DFT results

Pd$_{2}$NiGe$_{4}$ [R$\bar{3}$m], (11$\bar{2}$0) face, film thickness 9.6 Å by HSE12s -> DOS near E$_{F}$ (about ±0.2 eV) 0.389 states/eV per atom
Ta$_{2}$Mo$_{3}$ [I4/mmm], neutral antisite Mo on the Ta sublattice ($\mathrm{Mo_{Ta}}$), molybdenum-rich, 25 atoms/cell by r2SCAN+D3(BJ)+SOC (remark: doubtful: it includes the strain energy of another functional's geometry) -> formation energy -0.10 eV